Calculated properties

compound  space group  functional  theoretical lowest direct bandgap [eV]
AlSi₅B₂₃  #1  HSE06  2.26